{"formula": "NiRhBe₂", "sg": "Fm3̄m", "xc": "phonons alone in PBEsol, at 300 K", "electronic mean free path ℓ at T = 300 K [nm]": 25.7}